According to rVV10, ScIBr in P21/m has a density of states within about 0.2 eV of the Fermi energy of 0.761 states/eV per atom, an isotropic shear modulus μ (Hill approximation) of 11.78 GPa, an isotropic Young's modulus in the Voigt–Reuss–Hill (VRH) scheme of 30.15 GPa and a Poisson's ratio (Voigt–Reuss–Hill average) of 0.280.
At the r²SCAN level, the (100) surface of Zr6PtPd in #139 (7.0 Å thick film) shows a density of states within about 0.2 eV of the Fermi energy of 1.338 states/eV per atom.
At the PBEsol+SOC level, the (10-10) surface of Ru3Co in P63/mmc (9.1 Å film) shows a density of states within about 0.2 eV of the Fermi energy of 1.456 states/eV per atom, a largest atomic spin magnetic moment of 0.922 μB and a magnitude of the largest atomic orbital magnetic moment of 0.055 μB.
According to GGA-PBEsol, the (110) surface of ScPtAgIn in #216 (11.6 Å thick film) (remark: doubtful) has a density of states within about 0.2 eV of the Fermi energy of 0.506 states/eV per atom.
According to GGA-PBEsol, the (100) surface of Mg2YIn3 in #65 (6.8 Å thick film) (remark: doubtful) has a density of states within about 0.2 eV of the Fermi energy of 0.606 states/eV per atom.
According to r²SCAN+SOC, the (100) surface of Ti3Pd7 in C2/m (13.7 Å film) (remark: doubtful: the average over energy may be far from the value at the Fermi level itself, and can even change the other way) has a density of states within about 0.2 eV of the Fermi energy of 0.703 states/eV per atom.
At the r²SCAN level, the (11-20) surface of HfPd4Al3 in #166 (8.8 Å thick film) (remark: doubtful) shows a density of states within about 0.2 eV of the Fermi energy of 0.467 states/eV per atom.
According to HSE, HfAuIn in #187 has a density of states within about 0.2 eV of the Fermi energy of 0.407 states/eV per atom and an average Fermi velocity of 6.254 10⁵ m/s.
According to DFT-LDA, a sheet of TiMo2S6 in #8 (2-layer-thick film) has a density of states within about 0.2 eV of the Fermi energy of 0.313 states/eV per atom.
According to HSE, Ag8Sb in #139 has a density of states within about 0.2 eV of the Fermi energy of 0.229 states/eV per atom.
According to GGA-PBEsol, the (100) surface of Ga5Al7 in #12 (19.7 Å thick film) (remark: doubtful) has a density of states within about 0.2 eV of the Fermi energy of 0.389 states/eV per atom.
According to r²SCAN-L, Hf2CSn in #160 has a density of states within about 0.2 eV of the Fermi energy of 0.345 states/eV per atom and an average Fermi velocity of 6.449 10⁵ m/s.